Calculated properties

the reaction RhCl(PF3)2* → Rh(PF3)2* + Cl* on Rh(211) precovered with 11.2 B per nm², 1.78 nm² cell
functional: harmonic transition-state theory on r2SCAN+rVV10//rev-vdW-DF2
remark: the same calculation in rev-vdW-DF2 missed its lab check on clean surfaces' barriers; the surface itself rearranges; only an estimate, as no saddle converged; the slab's lower magnetic state isn't used; may be too fast, as any rise to the separated fragments isn't counted
log10 of the reaction probability per gas-surface collision at 300 °C: 0.0

the reaction MoH2Cp2* → MoHCp2* + H* on Mo(110) precovered with 6.8 O per nm², 1.75 nm² cell
functional: harmonic transition-state theory on r2SCAN+rVV10//rev-vdW-DF2
remark: the same calculation in rev-vdW-DF2 missed its lab check on clean surfaces' barriers; may be too fast, as any rise to the separated fragments isn't counted
log10 of the reactive sticking probability at 300 °C, assuming no blocking by the layer: 0.0

(CH3)2NNH2* → CH3N(CH2)NH2* + H* on Ir(111) precovered with 7.8 CO/nm², slab area 1.03 × 10⁻¹⁴ cm² per cell
functional: harmonic transition-state theory on r2SCAN+rVV10//rev-vdW-DF2
remark: the same calculation in rev-vdW-DF2 missed its lab check on clean surfaces' barriers; the layer rearranges into a higher form than its reference, and a lower one may exist; any barrier to entering the layer is left out; may be too fast, as any rise to the separated fragments isn't counted
log10 of the reactive sticking probability at 300 °C, assuming no blocking by the layer: -1.7

formation of NH2NH* and H* from N2H4* on the Ru(10-15) slab with EtCp preadsorbed at a surface density of 1.8 nm⁻², slab area 1.69 × 10⁻¹⁴ cm² per cell
functional: harmonic transition-state theory on optB88-vdW//rev-vdW-DF2
remark: the same calculation in rev-vdW-DF2 missed its lab check on clean surfaces' barriers; any barrier to entering the layer is left out
log10 of the reactive sticking probability at 300 °C, assuming no blocking by the layer: 0.0